{"compound": "SrCa3IrO6", "space_group": "C2", "method": "r2SCAN meta-GGA", "maximum sphere-projected spin moment [Bohr magnetons]": 0.46, "total energy of the lowest non-AM ordering minus that of the lowest AM ordering [meV per magnetic atom]": -5.6}